Compound, System, Method, Remark, "Change in apparent activation energy relative to the clean surface, both measured from the gas phase [eV]"
reaction CH3CH(CH2)CH3* → CH3C(CH2)CH3* + H* on Al-terminated θ-CuAl2(001) precovered with 2.7 (Cp) per nm², slab cell with a surface area of 1.83 nm², rev-vdW-DF2, "this method missed its lab check on clean surfaces' barriers; the layer rearranges into a higher form than its reference, and a lower one may exist; it binds differently on the clean surface; the clean surface's cell may differ in width", 1.20
the reaction CH3OH* → CH3* + OH* on Ru(10-15) precovered with 1.8 (EtCp) per nm², 1.69 nm² cell, optB88-vdW//rev-vdW-DF2, "the same calculation in rev-vdW-DF2 missed its lab check on clean surfaces' barriers; the clean surface was searched harder than the layer; only an estimate, as no saddle converged; the clean surface's cell may differ in width", -0.54
reaction MoCp(CO)2(NO)* → MoCp(CO)2* + NO* on Mo(321) precovered with 10.8 H per nm², slab cell with a surface area of 1.67 nm², optB88-vdW//rev-vdW-DF2, "the same calculation in rev-vdW-DF2 missed its lab check on clean surfaces' barriers; a lower path, on which other bonds change too, may exist; the clean surface's value is doubtful", 1.95
reaction Ir(EtCp)(chd)* + O* → Ir(cyclo[C(CHCH3)CHCHCHCH])(chd)* + OH* on Ir(111) precovered with 7.4 O per nm², "1.61 nm² cell, chd: 1,3-cyclohexadiene", rev-vdW-DF2, this method missed its lab check on clean surfaces' barriers; it binds differently on the clean surface; the clean surface's cell may differ in width, 0.43
SiHCl3* → SiCl3* + H* step on a NiSi(111) slab with Ni/Si termination and 0.6 iPr-dad per nm² already adsorbed, "1.54 nm² cell, iPr-dad: 1,4-diisopropyl-1,4-diazabutadiene", rev-vdW-DF2, this method missed its lab check on clean surfaces' barriers; the clean surface's cell may differ in width, -0.13
reaction AlH3(N(CH3)3)* → AlH2(N(CH3)3)* + H* on Al/Ni-terminated NiAl(110) precovered with 1.2 iPr-amd per nm², "1.64 nm² cell, iPr-amd: N,N'-diisopropylacetamidinate", rev-vdW-DF2, this method missed its lab check on clean surfaces' barriers; the clean surface's cell may differ in width, 0.37
TaI5* → TaI4* + I* step on Al-terminated Al3Ta(110) at a C2H5 precoverage of 5.0 nm⁻², slab cell with a surface area of 1.4 nm², RPBE//rev-vdW-DF2, "the layer rearranges into a higher form than its reference, and a lower one may exist; it binds differently on the clean surface", 2.28
the reaction SiH2Cl2* → SiHCl2* + H* on Si-terminated IrSi(011) (axes b < a < c) precovered with 10.2 F per nm², 1.57 nm² cell, r2SCAN+rVV10//rev-vdW-DF2, the same calculation in rev-vdW-DF2 missed its lab check on clean surfaces' barriers; the layer has a lower arrangement that the search missed; the surface itself rearranges; counts from the reactant's rearranged layer; the search may have missed a lower arrangement of the layer; may include a further rebuilding of the surface; it binds differently on the clean surface, 0.72
reaction Co(iPr-amd)2* → Co(CH3CH(CH3)NC(CH3)NC(CH3)CH3)(iPr-amd)* + H* on Co/Si-terminated CoSi(100) precovered with 5.1 Cl per nm², "1.56 nm² cell, iPr-amd: N,N'-diisopropylacetamidinate", rev-vdW-DF2, this method missed its lab check on clean surfaces' barriers; it binds differently on the clean surface, 2.92
surface reaction SiH3N(CH3)2(a) → N(CH3)2(a) + SiH3(a) on Si-terminated TaSi2(10-12) with F preadsorbed at 15.7 atoms nm⁻², slab cell with a surface area of 1.53 nm², rev-vdW-DF2, "this method missed its lab check on clean surfaces' barriers; the layer has a lower arrangement that the search missed; the barrier may be too high, as the path starts above the reactants' lowest state; the surface itself rearranges; counts from the reactant's rearranged layer; the top may be too high, as its layer is in a higher form than the reactant's; the search may have missed a lower arrangement of the layer; may include a further rebuilding of the surface; only an estimate, as no saddle converged; it binds differently on the clean surface", 2.60
the reaction Rh(CH2CHCH)* → Rh* + CH2CHCH* on Al/Rh-terminated RhAl(110) precovered with 11.9 Al per nm², 1.01 nm² cell, RPBE//rev-vdW-DF2, the saddle has no imaginary mode on a rigid slab; the surface itself rearranges; it binds differently on the clean surface, -2.97
the reaction SiH4* → SiH3* + H* on Si-terminated NiSi2(111) precovered with 15.6 Ni per nm², 1.15 nm² cell, RPBE//rev-vdW-DF2, it binds differently on the clean surface, -1.86